- tetragonal (P42/nmc) HfO2 with Mg on 6.25% of the cation sites and compensating vacancies on 3.12% of the O sites, clamped to the polar phase's (111) plane at -2% biaxial strain, in its own lowest orientation, one quasi-random Hf30Mg2O62 cell: HSE06 on r2SCAN+rVV10 geometries (remark: the same calculation in r2SCAN+rVV10 missed its lab check; the tetragonal cell is distorted, and is tetragonal only on average) energy relative to the polar Pca21 film -18.8 meV per formula unit